The (101) surface of Bi2O2Se (I4/mmm) (7.4 Å film) was studied in HSE06+D3(BJ), where its calculated band-gap energy equals 2.52 eV.